DFT results

1. rhombohedral AlInP₂S₂Zn₂ (R3m), 1/1 SL: BLYP volume 24 Å³/atom
2. tetragonal CoNiTa₄ intermetallic (P4/nmm), 2/2 SL: EAM (force field) volume 17 Å³/atom